Simulation summary

Q: What does RPBE on r²SCAN geometries give for Sn interstitial in a-Ni55W45 (relaxed from the largest voids, site-averaged) (remark: not checked against measurements; a learned potential made the glass)?
A: The insertion energy relative to bulk Sn is 0.58 eV.